Bi11MnO11(SO3)6F [P1] by r2SCAN meta-GGA → crystallographic density D$_x$ 7.42 g/cm^3, formation energy with respect to competing phases 105 meV atom⁻¹, cohesive energy (E$_{coh}$) 4.07 eV per atom
Sr$_2$Zr$_{10}$Bi$_2$N$_5$ [I$\bar{4}$m2] by r2SCAN meta-GGA → crystallographic density D$_x$ 6.94 g/cm^3, formation energy with respect to competing phases 45 meV atom⁻¹, cohesive energy (E$_{coh}$) 5.96 eV per atom, electronic DOS g(E$_F$) 0.46 per eV per atom
Y$_4$Cd$_3$F$_{18}$ [I$\bar{4}$3m] by r2SCAN meta-GGA → crystallographic density D$_x$ 5.63 g/cm^3, cohesive energy (E$_{coh}$) 5.13 eV per atom
Ir2AgP2Cl [I4/mmm] by r2SCAN meta-GGA → crystallographic density D$_x$ 8.41 g/cm^3, formation energy with respect to competing phases 94 meV atom⁻¹, cohesive energy (E$_{coh}$) 4.75 eV per atom, electronic DOS g(E$_F$) 0.30 per eV per atom
KCu5S3 [Cmcm] by r2SCAN meta-GGA → crystallographic density D$_x$ 4.65 g/cm^3, formation energy with respect to competing phases 38 meV atom⁻¹, cohesive energy (E$_{coh}$) 3.67 eV per atom
NbCu$_3$Pb$_{10}$ [I4/m] by r2SCAN meta-GGA → crystallographic density D$_x$ 11.10 g/cm^3, formation energy with respect to competing phases 155 meV atom⁻¹, cohesive energy (E$_{coh}$) 3.16 eV per atom, electronic DOS g(E$_F$) 0.50 per eV per atom
Cs$_5$Mo$_4$SbO$_{16}$ [P$\bar{1}$] by r2SCAN meta-GGA → crystallographic density D$_x$ 4.48 g/cm^3, formation energy with respect to competing phases 4 meV atom⁻¹, cohesive energy (E$_{coh}$) 5.02 eV per atom
Pa2ZrN3 [P63/mmc] by r2SCAN meta-GGA → crystallographic density D$_x$ 11.70 g/cm^3, formation energy with respect to competing phases 56 meV atom⁻¹, cohesive energy (E$_{coh}$) 7.25 eV per atom, electronic DOS g(E$_F$) 0.38 per eV per atom